## WSiC2 [P3m1, No. 156]
DFT-PBE results
DOS near EF (about ±0.2 eV): 0.407 states/eV per atom

## LaNi2Ge2 [I4/mmm, No. 139]
DFT-PBE results
DOS near EF (about ±0.2 eV): 0.802 states/eV per atom
Drude ħω_p (rms average over x, y and z): 4.449 eV
unscreened plasma energy in the basal plane: 4.053 eV
Drude plasma frequency for light polarized along c: 5.151 eV
product of resistivity and electron mean free path, averaged over directions: 11.76 10⁻¹⁶ Ω m²
basal-plane ρλ: 13.15 10⁻¹⁶ Ω m²

## FeB3N4 [P-6m2, No. 187], pressurized to 1 GPa
vdW-DF-cx results
DOS near EF (about ±0.2 eV): 0.157 states/eV per atom

## ordered Ta0.4Nb0.6N [R-3m, No. 166], pressurized to 20 GPa
MS2 results
DOS near EF (about ±0.2 eV): 0.402 states/eV per atom